First-principles data

compound; symmetry; system; method; remark; incompressibility [GPa]
monoclinic BaO₆Br₂; C2/c, #15; -; r²SCAN; -; 22
monoclinic Co₂MgAsP; Cm, #8; -; PET-OMat-S (machine-learned potential); -; 123
Sn4SbAs2; P1; -; PET-OMat-S (machine-learned potential); doubtful: it relaxed to a cell whose proportions differ from the given one's by over 8%; 33
orthorhombic Ga₂Ru₄MnMg; Immm, #71; -; PET-OMat-S (machine-learned potential); -; 178
orthorhombic Cu₅Ni₆Ir; Immm, #71; -; SevenNet-l3i5 (machine-learned potential); -; 175
ScB4N5; I-4; -; r²SCAN; -; 301
hexagonal Zr₅HfN₆; P-62m, #189; in the unit cell of HfZr₅O₆; SevenNet-0 (machine-learned potential); -; 206
tetragonal AlFe₂Mn; P4/mmm, #123; -; PET-OMat-S (machine-learned potential); -; 102
Cr2NiB2; Immm; -; PBEsol; -; 305
CaIn2Se4; P-42m; -; PBEsol; -; 26
orthorhombic HgLi₂GeS₂Se₂; Fmm2, #42; in the unit cell of Li₂HgSiS₂Se₂; r²SCAN; -; 45
rhombohedral Co₃PdSc₄; R-3m, #166; -; MACE-MPA-0 (machine-learned potential); -; 118
cubic Zn₂SiSe₄; Fd-3m, #227; -; PBEsol; -; 75
monoclinic PbBePSb; Cc, #9; -; r²SCAN; -; 57
cubic AlIr₂Sc; Fm-3m, #225; -; LDA; -; 226
orthorhombic SnCuNi₂; Amm2, #38; -; SevenNet-0 (machine-learned potential); -; 152
orthorhombic Zn₆SSe₂Te₃; Aem2, #39; -; Stillinger-Weber (force field); -; 80
Hf2NbGa; Cmcm; -; PET-OMat-S (machine-learned potential); -; 121
tetragonal Sn₂Ir₅; P4/mmm, #123; -; HSE06; -; 208
tetragonal CdLi₂SiSe₄; I-42m, #121; -; PBEsol; -; 38
rhombohedral IrYH₆; R-3m, #166; -; PET-OMat-S (machine-learned potential); -; 74
cubic Mn₇Ge; Fm-3m, #225; -; r²SCAN; -; 41
LaYP2; R-3m; -; MACE-MPA-0 (machine-learned potential); -; 77
Sr2ZrO2Se2; I4/mmm; -; PBEsol; -; 79